Formula & Symmetry & Functional & Volume-specific absorption cross-section σ$_{abs}$/V of a small sphere in H₂O (400–700 nm) [μm²/μm³] & Volume-specific absorption cross-section σ$_{abs}$/V of a small sphere in H₂O (700–1350 nm) [μm²/μm³] \\
\hline
TlAg$_2$AsSe$_4$ & I222, #23 & r2SCAN+rVV10 & 7.1 & 1.4 \\
CaAu$_2$Si$_2$ & P4/nmm, #129 & DFT-r2SCAN & 21 & 6.6 \\
Sr$_3$Ga$_3$Si & C2/m, #12 & DFT-r2SCAN & 17 & 6.2 \\
Bi$_3$InTe$_4$ & I4/mmm, #139 & r2SCAN+rVV10 & 12 & 2.1 \\
Zr3Ni7P4 & C2/m & DFT-r2SCAN & 13 & 4.6 \\
RbYCuSe$_3$ & P2$_1$/m, #11 & r2SCAN+rVV10 & 4.3 & 9.3 \\
Mg4Ir7P6 & Im-3m & DFT-r2SCAN & 11 & 3.8 \\
La4Ir3 & C2/m & DFT-r2SCAN & 13 & 6.8 \\
Sc$_2$Ni$_3$Si$_2$ & Pbam, #55 & DFT-r2SCAN & 14 & 3.7 \\
MnCo$_5$ & Cmmm, #65 & DFT-r2SCAN & 14 & 4.5 \\
ScTi$_5$Ru$_6$ & Immm, #71 & DFT-r2SCAN & 7.1 & 2.9 \\
NiRu$_2$ & Cmcm, #63 & DFT-r2SCAN & 6.1 & 2.0 \\
Ti$_2$Zn$_3$ & I4/mmm, #139 & DFT-r2SCAN & 15 & 6.2 \\
Ba$_3$Mg$_7$Pt$_4$ & C2/m, #12 & DFT-r2SCAN & 27 & 5.5 \\
Mg$_4$Ag$_5$Au & C2/m, #12 & DFT-r2SCAN & 16 & 1.7 \\
Pt2SnSi & Pmmn & DFT-r2SCAN & 16 & 6.9 \\
Sr$_2$IrAgC & P4/mmm, #123 & DFT-r2SCAN & 26 & 6.6 \\
Ca2LaZn2Si2 & R-3m & r2SCAN+rVV10 & 20 & 7.1 \\
Ti$_3$Ru$_2$Zn & P4/mmm, #123 & DFT-r2SCAN & 8.8 & 3.1 \\
SrMg$_2$RuGa & P4/mmm, #123 & DFT-r2SCAN & 16 & 12 \\
TiRhPtCu & F$\bar{4}$3m, #216 & DFT-r2SCAN & 8.8 & 4.7 \\
Ra$_5$Al$_5$Pb & P$\bar{6}$m2, #187 & DFT-r2SCAN & 15 & 4.0 \\
Y3IrAg2In3 & P-62m & DFT-r2SCAN & 19 & 7.5 \\
Sc$_2$Rh$_4$Pd$_2$B & I4/mmm, #139 & DFT-r2SCAN & 10 & 5.6 \\
Ba$_5$YS$_6$ & C2/m, #12 & r2SCAN+rVV10 & 0.49 & 12 \\
HfPd$_{14}$In & P4/mmm, #123 & DFT-r2SCAN & 16 & 4.2 \\
La$_2$MgNi$_2$ & P4/mbm, #127 & DFT-r2SCAN & 18 & 4.5 \\
TiFe$_2$Ni & P4/mmm, #123 & DFT-r2SCAN & 10 & 3.5 \\
LaMg$_4$In$_{15}$ & P4/mmm, #123 & DFT-r2SCAN & 5.8 & 1.2 \\
Ba$_2$BiAs$_2$ & Immm, #71 & r2SCAN+rVV10 & 15 & 4.4 \\
LaRh5SbP2 & P4/mmm & DFT-r2SCAN & 16 & 6.4 \\
La6SiAs2Te3 & C2/m & r2SCAN+rVV10 & 10 & 9.2 \\